Formula, Space group, System, Method, Energy relative to the unstrained structure [meV atom⁻¹], Average of the two in-plane principal stresses (tension taken as positive) [GPa]
N3Nb2V, #12, "+3% biaxial strain in the (001) plane, other dimensions held", PET-OMat-S (machine-learned potential), 37.83, 18.36